Calculated properties

alpha-Al2O3 in R-3c, Ge on Al's site next to Ge on Al's site, charge -1, spin 1/2, about C1 symmetry, nucleus: O with 3 Al at 1.81 to 1.97 Å and 1 Ge at 1.97 Å, 1.97 Å from the atom with the most spin
functional: DD-PBE0 on HSE06 geometries
remark: this charge is never the stable one
¹⁷O Fermi contact term: -115 MHz
¹⁷O anisotropic HFCC A_aniso (A∥ = A_iso + 2A_aniso): -18.5 MHz
e²qQ/h for ¹⁷O: 2.41 MHz
atomic spin population (Voronoi partitioning): 0.110 electrons

baddeleyite-type HfO2, (N_O + In_Hf) complex, charge +1, spin 1/2, on the O site with 3 Hf at a mean 2.08 Å, about C1 symmetry, nucleus: O with 1 N at 1.39 Å and 3 Hf at 2.24 to 2.29 Å, 1.39 Å from the atom with the most spin
functional: HSE
¹⁷O Fermi contact term: -12.7 MHz
¹⁷O anisotropic HFCC A_aniso (A∥ = A_iso + 2A_aniso): -21.1 MHz
e²qQ/h for ¹⁷O: -11.6 MHz
asymmetry of the EFG tensor: 0.49
atomic spin population (Voronoi partitioning): 0.112 electrons
site-projected net spin of s character (PAW sphere): 0.002 electrons